Zr2Al2O7 with an amorphous structure, reaction Zr-O + NH3 → Zr-NH2 + H-O of one molecule with one Zr-O bond, at one 2.17 Å bond picked for a low transition state, with the attacked Zr bonded to 7 O, and the leaving O to 1 Al and 2 Zr at angles of 99° and 138° to the bond, at the transition state
functional: r²SCAN+rVV10
remark: a learned potential made the glass; the attacked bond doesn't fully break
Bader charge of the attacked Zr: 2.64 e
Bader charge of the leaving O: -1.44 e
Bader charge of the molecule's N: -1.48 e
Bader charge of the transferred H: 0.60 e